Computed values

Within r2SCAN+rVV10, the 180° domain wall parallel to (10-10) in LiI (wurtzite, P6_3mc) (zigzag 180° wall with IDB* atomic structure, -3% biaxial strain ⊥ P_s) (remark: not checked against measurements; small changes of the gap are unreliable) is found to have a theoretical energy gap (of a single domain, on the supercell's k-mesh) of 5.00 eV, a theoretical energy gap (with the walls, on the supercell's k-mesh) of 4.99 eV, a valence-band edge shift with respect to the single domain of 0.02 eV and a CBO relative to a single domain of 0.01 eV.
Cl(i) in TaSi2 (P6222, No. 180) was studied in RPBE (remark: not checked against measurements; a host atom left its site as it relaxed), where its formation energy relative to the most stable Cl site in the extreme Ta-rich limit, where a native defect has zero formation energy equals 4.60 eV, its formation energy relative to the most stable Cl site in the extreme Si-rich limit, where a native defect has zero formation energy equals 3.94 eV and its E_f − E_f,min for Cl sites at mid-range chemical potentials equals 3.66 eV.